Simulation summary

r²SCAN+rVV10 predicts that Ga2TeS2 (Cc) has an incompressibility of 33 GPa.
r²SCAN predicts that LaScSi (P4/nmm) has an incompressibility of 65 GPa.